With HSE, we obtain for the W–Sn complex (W_Hf–Sn_Hf) in monoclinic HfO2 (ground-state structure at each charge state q) (remark: the supercell may bias an open shell's anisotropy; its two charges lie on unlike sites or axes; not checked against measurements) a transition level above the valence band top at a hydrostatic volume change of -1.5% (+1/0) of 3.559 eV, a transition level above the valence band top at a hydrostatic volume change of +1.5% (+1/0) of 3.520 eV, a transition level above the valence band top at -2% biaxial strain in the (001) plane (+1/0) of 3.763 eV, a transition level above the valence band top at +2% biaxial strain in the (001) plane (+1/0) of 3.368 eV, a transition level above the valence band top at -1% strain under uniaxial stress along [100] (+1/0) of 3.578 eV and a transition level above the valence band top at +1% strain under uniaxial stress along [100] (+1/0) of 3.483 eV.
Calculations on the reaction Ti(CH3)Cl3(g) + 7/2 SiH3CH3(g) → TiSi2(s) + 3/2 SiCl2(g) + 3 H2(g) + 9/2 CH4(g) with RPBE//rev-vdW-DF2 (remark: this method missed its lab check, putting depositions too far uphill) yield an electronic reaction energy of 0.00 eV, a reaction free energy with each gas at 1 bar (200 °C) of -2.16 eV, a reaction free energy with each gas at 1 bar (300 °C) of -2.62 eV and a reaction free energy with each gas at 1 bar (400 °C) of -3.08 eV.
With r²SCAN with HSE06 band edges, we obtain for Mo on Si's site in Si2CN4 [Aea2] (with chemical potentials relative to the elements of -1.71 eV for Mo and -2.98 eV for Si) (remark: the host itself is unstable; the chemical potentials are unsure; an unsure finite-size correction; not checked against measurements) a formation energy with Fermi level at valence band top (charge -3) of 16.85 eV and a formation energy with Fermi level at valence band top (charge -4) of 22.70 eV.
Calculations on the reaction Si-C + H2S → Si-SH + H-C of one molecule with one Si-C bond in amorphous SiOC (9 at.% C, no H, modeled as Si42C10O64) (r(Si–C) = 1.97 Å, one bond chosen for a low product energy, attacked SiO_3C_1, leaving CSi_4, angles to the bond 100°, 110°, 111°) with PBE0-D3(BJ) on r²SCAN+rVV10 geometries (remark: the glass is a bond-switching model) yield a computed gap of the cell at Γ (before the molecule comes) of 6.84 eV, a computed gap of the cell at Γ (with the molecule beside it, before it reacts) of 5.84 eV and a computed gap of the cell at Γ (in the product) of 6.42 eV.
Calculations on an O atom (bonded to 1 In and 3 Zn; 3.62 Å from the defect) at an O vacancy holding two H (charge 0; as two H on metals; the missing O was bonded to 2 In and 2 Zn; nearest metals In at 2.0 Å, Zn at 2.0 Å, Zn at 2.2 Å, In at 2.7 Å and Ga at 3.3 Å) in amorphous InGaZnO4 (cooled at 3 K/ps) with LAK on r²SCAN geometries (remark: such values missed their lab check; a learned potential made the glass) yield a quadrupole coupling C_Q of ¹⁷O of 1.12 MHz.
With HSE, we obtain for the Nb–Cl complex (Nb_Zr–Cl_O) in m-ZrO2 (-1 charge state, spin-1/2, at the O site with 3 Zr neighbors at an average distance of 2.09 Å, near-C1 symmetry) a net spin on all the Cl atoms of 0.03 electrons, a net spin on all the Nb atoms of 0.85 electrons, a net spin on all the O atoms of 0.17 electrons and a net spin on all the Zr atoms of -0.05 electrons.
With PBEsol on rescaled r²SCAN geometries, we obtain for He trapped at a vacancy of W in WC [P-6m2] (He next to 6 C and 8 W, including the vacancy's formation, He taken from He gas, removed W referred to the pure element) (remark: not checked against measurements) a solution energy (without zero-point energy) of 8.07 eV and a solution energy (with zero-point energy from r2SCAN) of 8.18 eV.
Calculations on gaseous α-terpinene (name: 1-isopropyl-4-methyl-1,3-cyclohexadiene) with G0W0@ωB97X-D3(BJ)//ωB97X-D3(BJ) (remark: not checked against measurements) yield a binding energy of occupied level 20 (counted from the highest, with levels of like energy grouped) of 20.1 eV, a binding energy of occupied level 21 (counted from the highest, with levels of like energy grouped) of 22.0 eV, a binding energy of occupied level 22 (counted from the highest, with levels of like energy grouped) of 23.6 eV, a binding energy of occupied level 23 (counted from the highest, with levels of like energy grouped) of 25.2 eV and a binding energy of occupied level 24 (counted from the highest, with levels of like energy grouped) of 26.2 eV.
Calculations on silicon and cerium co-doped Hf0.5Zr0.5O2, monoclinic P21/c polymorph, 3.12% and 3.12% of cation sites respectively (fully relaxed Hf15Zr15SiCeO64 supercell, one special quasi-random structure) with r²SCAN yield a mean static permittivity (at fixed strain) of 18.9, a lowest principal static permittivity (at fixed strain) of 15.9, a middle principal static permittivity (at fixed strain) of 19.2 and a highest principal static permittivity (at fixed strain) of 21.4.
With rev-vdW-DF2, we obtain for an ordered monolayer of the amine C12H27N (R-NH2 → RNH2*, R = dodecyl) on clean AlN(10-10) surface (molecules packed at 3.24 per nm², 1 to a cell) (remark: not checked against measurements; protons moved, so the layer isn't quite the equation's product) a reaction energy per molecule (from the uncoated surface and the gas, negative if favourable) of -3.38 eV and a reaction energy per area (from the uncoated surface and the gas, negative if favourable) of -11.0 eV/nm².
With rev-vdW-DF2, we obtain for Pt in place of one Ti atom 5.1 Å below the Si/Ti-terminated Ti5Si3(0001) surface (remark: this method missed its lab check on pure metals) a substitution energy (Pt taken from solid Pt, Ti returned to solid Ti) of 0.32 eV.
Calculations on In-site Na in bixbyite In2O3 [Ia-3] (In site with 6 O ligands, mean bond length 2.19 Å, net spin moment 1 μB when the charge is +1 and 0 μB when it is 0) with HSE06 + one-dimensional multiphonon theory (remark: the same atoms are lower as another defect; the carrier changes its orbital on the way; the host also self-traps holes; from an extrapolated curve; such values missed their lab check badly, and real capture can be far faster) yield a direct multiphonon capture cross-section at 300 K (hole capture at charge 0) of 1.1e-15 cm², a direct multiphonon capture cross-section at 150 K (hole capture at charge 0) of 7.9e-16 cm², a direct multiphonon capture cross-section at 450 K (hole capture at charge 0) of 1.3e-15 cm², a direct multiphonon capture coefficient at 300 K (hole capture at charge 0) of 5.8e-09 cm³/s and an activation energy of the capture cross-section near 300 K (hole capture at charge 0) of 0.01 eV.
Calculations on a 5-atom bismuth cluster supported on monolayer PtSe2 in the 1T phase (lowest-energy non-flat-lying structure) with r²SCAN+rVV10 yield a shortest Bi-Bi distance within the cluster of 2.98 Å, a shortest distance to a surface Se atom of 2.89 Å, a net Bader charge on the cluster of 0.50 e, a net Hirshfeld spin moment on the cluster of 0.3 μB and an adhesion energy against the free cluster frozen in this shape (positive if bound) of 1.30 eV.
With r²SCAN+rVV10, we obtain for the band of the symmetric N-C stretch of CH2 bonded to C and N (mixed with the antisymmetric Hf-N stretch of N bonded to two C and Hf; skeletal bend at N bonded to two C and Hf; the lower in wavenumber of 2 such; one mode per cell) at the reacting site after the step Si-H* + Hf(NEt2)4 → Si-Hf(NEt2)3* + HNEt2 on Si(100)-(2×1), with one H on each dimer atom (1.2 nm² cell) (remark: not checked against measurements; the product may have lower forms) an infrared intensity (per cell, field normal to the surface) of 1.6 km/mol.
Calculations on a Si dangling bond (backed by three Si) near the interface of HfO2 on Si(001) (0.6 Å into the Si from interface 1, the upper (001) face of Si against HfO2, total charge 0, reaction: Si-H + H′2 → Si-H′ + HH′) with r²SCAN + harmonic transition-state theory (remark: one path at one site in one model; an end point may not be fully relaxed; more than one step, with one saddle converged; only H's modes are counted; no tunnelling; the same calculation in HSE06 missed its lab check) yield a kinetic isotope effect on the forward rate, hydrogen over deuterium (at 125 °C) of 3.7, a kinetic isotope effect on the forward rate, hydrogen over deuterium (at 400 °C) of 2.6, a kinetic isotope effect on the reverse rate, hydrogen over deuterium (at 125 °C) of 3.2 and a kinetic isotope effect on the reverse rate, hydrogen over deuterium (at 400 °C) of 2.5.
With r²SCAN ΔSCF on r²SCAN+rVV10 geometries, we obtain for a C atom (bonded to H and 2 C) of intact adsorbed hexafluoroacetylacetone (enol) on hydroxylated hexagonal La2O3(0001), with 10.0 OH per nm² (coverage 0.83 per nm²) (remark: not checked against measurements; one of several forms of this termination; the surface is metastable, as it has a lower form; a bond of the surface opens; a little less sure, as it converged slowly) a core-level C 1s binding-energy shift (relative to C bonded to H and 2 C in gaseous Hhfac) of -3.97 eV and a final-state (screening) part of the C 1s shift (relative to C bonded to H and 2 C in gaseous Hhfac) of -1.36 eV.